{"formula": "nickel monosilicide (NiSi)", "sg": "Pmmn, #59", "case": "Co at the Si position, 25% Co", "xc": "DFT-PBEsol", "a-axis lattice constant [Å]": 2.533, "unit-cell edge length b [Å]": 3.482, "unit cell dimension c [Å]": 4.865, "average of the 6 shortest interatomic distances from the doping site [Å]": 2.447, "ΔV_atom/V_atom [%]": -5.243}
{"formula": "M-type yttrium tantalate", "case": "Ba at the Y position, 1 in 4", "xc": "DFT-r2SCAN", "a-axis lattice constant [Å]": 7.061, "unit-cell edge length b [Å]": 11.27, "unit cell dimension c [Å]": 5.098, "average of the 8 shortest interatomic distances from the doping site [Å]": 2.605, "ΔV_atom/V_atom [%]": 6.403}
{"formula": "Ca₂CuZn₄Ge₃", "sg": "C222, #21", "case": "Ga at the Ge position (4-fold site), 1 in 9", "xc": "DFT-PBEsol", "a-axis lattice constant [Å]": 5.741, "unit-cell edge length b [Å]": 5.783, "unit cell dimension c [Å]": 10.76, "average of the 4 shortest interatomic distances from the doping site [Å]": 2.479, "ΔV_atom/V_atom [%]": 0.103}
{"formula": "Mg₃CrN₄", "sg": "Pmn2₁, #31", "case": "O at the N position (site 2 of 3), 1 in 16", "xc": "DFT-HSE06", "a-axis lattice constant [Å]": 6.534, "unit-cell edge length b [Å]": 5.686, "unit cell dimension c [Å]": 5.121, "mean nearest-neighbor distance d_NN of the dopant site [Å]": 1.846, "ΔV_atom/V_atom [%]": -0.050}
{"formula": "CuSnBiSe₃", "sg": "P2₁/m, #11", "xc": "DFT-r2SCAN", "a-axis lattice constant [Å]": 8.470, "unit-cell edge length b [Å]": 4.075, "unit cell dimension c [Å]": 9.321}
{"formula": "layered perovskite distrontium ruthenate", "case": "Bi at the Ru position, 1 in 5", "xc": "DFT-r2SCAN", "a-axis lattice constant [Å]": 3.926, "unit cell dimension c [Å]": 12.82, "average of the 6 shortest interatomic distances from the doping site [Å]": 2.103, "ΔV_atom/V_atom [%]": 4.094}
{"formula": "Pt₃Ni₄Ge₄", "sg": "P3m1, #156", "xc": "DFT-r2SCAN", "a-axis lattice constant [Å]": 3.960, "unit cell dimension c [Å]": 11.46}
{"formula": "silica (SiO₂)", "sg": "P2₁2₁2₁, #19", "case": "Mg at the Si position (site 2 of 2), 1 in 16", "xc": "DFT-r2SCAN", "a-axis lattice constant [Å]": 6.985, "unit-cell edge length b [Å]": 7.077, "unit cell dimension c [Å]": 7.281, "average of the 4 shortest interatomic distances from the doping site [Å]": 1.904, "ΔV_atom/V_atom [%]": 4.565}
{"formula": "CsBr3", "sg": "Pnma", "case": "I substituting for Br (4-fold site), 1 in 24", "xc": "DFT-HSE06", "a-axis lattice constant [Å]": 10.41, "unit-cell edge length b [Å]": 6.824, "unit cell dimension c [Å]": 9.663, "average of the 2 shortest interatomic distances from the doping site [Å]": 2.704, "ΔV_atom/V_atom [%]": 0.567}
{"formula": "TiOsRuSi", "sg": "F4̄3m, #216", "case": "Ga at the Si position, 1 in 8", "xc": "DFT-r2SCAN", "a-axis lattice constant [Å]": 6.002, "average of the 8 shortest interatomic distances from the doping site [Å]": 2.633, "ΔV_atom/V_atom [%]": 0.600}
{"formula": "ilmenite-type magnesium titanate", "case": "Na at the Mg position, 1 in 8", "xc": "DFT-r2SCAN", "a-axis lattice constant [Å]": 5.073, "unit cell dimension c [Å]": 14.00, "average of the 6 shortest interatomic distances from the doping site [Å]": 2.265, "ΔV_atom/V_atom [%]": 1.613}
{"formula": "ordered AlP₀.₅As₀.₂₅Sb₀.₂₅", "sg": "Amm2, #38", "xc": "DFT-r2SCAN", "a-axis lattice constant [Å]": 4.029, "unit-cell edge length b [Å]": 8.066, "unit cell dimension c [Å]": 11.41}
{"formula": "CaLa2Zn3", "sg": "P4/mmm", "xc": "DFT-r2SCAN", "a-axis lattice constant [Å]": 3.734, "unit cell dimension c [Å]": 11.15}
{"formula": "ScCoIn₅", "sg": "P4/mmm, #123", "xc": "DFT-r2SCAN", "a-axis lattice constant [Å]": 4.482, "unit cell dimension c [Å]": 7.296}
{"formula": "Hf₂N₂Se", "sg": "P6₃/mmc, #194", "xc": "DFT-HSE06", "a-axis lattice constant [Å]": 3.615, "unit cell dimension c [Å]": 13.17}
{"formula": "ordered In₀.₈₇₅Al₀.₁₂₅P₀.₅As₀.₅", "sg": "Pm, #6", "xc": "DFT-r2SCAN", "a-axis lattice constant [Å]": 7.283, "unit-cell edge length b [Å]": 4.206, "unit cell dimension c [Å]": 13.97, "angle β between the conventional lattice vectors a and c [degrees]": 100.0}